Simulation summary

Within RPBE//r²SCAN+rVV10, the etch step (*Si)SiCl3 + HF(g) + H2O(g) → *SiH + H2O(g) + SiCl3F(g) (HF breaking the last Si-Si back bond, with H2O as the proton's relay) on Si(111) with one H bonded to every outermost Si atom (surface unit cell of 1.15 nm²) (remark: r2SCAN+rVV10 missed its lab check on barriers; a higher saddle may lie on the way; the saddle covers only a later part of the step) is found to have an activation barrier (from the adsorbed state) of 2.04 eV and a transition-state energy (relative to the separated reactants) of 1.80 eV.
The reaction SiHCl* → Si* + HCl(g) (elimination from an adsorbed fragment; the group's Cl leaves with one of its own H atoms) bridging neighbouring atoms of two dimers in one row (Ge and Ge) on otherwise H-covered Ge/Si(001)-(2×1) with 1 ML Ge (surface cell area 2.36 nm²) was studied in HSE06-D3(BJ)//r²SCAN+rVV10 with a CCSD(T) cluster correction (remark: not checked against measurements), where its activation barrier equals 2.84 eV and its reverse barrier (from the adsorbed products) equals 0.98 eV.
Within HSE06-D3(BJ)//r²SCAN+rVV10 with a ωB97M-V cluster correction, the reaction O-H* + NbCl5 → O-NbCl4* + HCl (first ligand exchange) on α-cristobalite SiO2(101) with 4.9 single silanols per nm² (1.63 nm² cell) (remark: r2SCAN+rVV10 missed its lab check on barriers) is found to have an activation barrier (from the adsorbed state) of 0.54 eV, a transition-state energy (relative to the separated reactants) of -0.64 eV, a reverse barrier (from an intermediate) of 0.50 eV and an overall barrier (largest rise from any state to a later one, desorption included) of 0.54 eV.
The reaction O-H* + MoCl5 → O-MoCl4* + HCl at a full inhibitor layer of 3-hexyne (bound by hexyne + H* → C6H11*; 2.5 per nm²) on OH-terminated amorphous HfO2 (6.7 OH nm⁻²) (1.19 nm² surface unit cell) was studied in optB88-vdW//r²SCAN+rVV10 (remark: not checked against measurements; an unconfirmed saddle; one patch of a glass that a learned potential made; the adsorbed precursor is ionized, so this holds only at about one per cell), where its activation barrier (from the adsorbed state) equals 0.96 eV.